trigonal CaCo₂O₆ in P3̄1m, +1.5% axial strain in the [112̄0] direction
functional: r²SCAN
net magnetization: 0.44 μ_B/atom

MnCr7 in I4/mmm
functional: PBEsol+SOC
remark: doubtful: the run may have ended in a false, metastable or unconverged electronic or spin state
net magnetization: 0.00 μ_B/atom

monoclinic S₂Se₃TeV₃ in Cm
functional: r2SCAN+D3(BJ)
net magnetization: 0.33 μ_B/atom

rhombohedral F₆SrV in R3̄m, biaxial ε∥ = +2%, (112̄0) plane
functional: PBEsol+U
net magnetization: 0.12 μ_B/atom

monoclinic S₄VW₂ in C2/m
functional: r²SCAN
net magnetization: 0.43 μ_B/atom

Fe3CoNi2 in Pmmm
functional: r²SCAN
net magnetization: 1.93 μ_B/atom

cubic AlFe in Pm3̄m
functional: BEEF-vdW
net magnetization: 0.36 μ_B/atom

tetragonal Au₂CoRu in I4̄m2
functional: HSE12s
net magnetization: 1.17 μ_B/atom

tetragonal Ag₂CuRu in I4̄m2
functional: PBEsol
net magnetization: 0.29 μ_B/atom

monoclinic CrCuSe₄ in P2/m, same cell size and shape as CrAuSe₄
functional: PBEsol+SOC
net magnetization: 0.00 μ_B/atom

tetragonal Al₃Co₂Mg in P4/mmm, same cell size and shape as MgRu₂Al₃
functional: HSEsol
net magnetization: 0.29 μ_B/atom

orthorhombic Ca₃CuMnO₅ in Imm2
functional: MS1
net magnetization: 0.40 μ_B/atom